First-principles data

| Formula | System | Method | Remark | Barrier to hop into a neighbouring Ni vacancy [eV] |
|---|---|---|---|---|
| amorphous Ni50Ta50 with one Ni atom replaced by Sn | site average | RPBE on r²SCAN geometries | not checked against measurements; a learned potential made the glass; only 1 site gave a value; sites were chosen for an easy hop of the host's atom | 2.63 |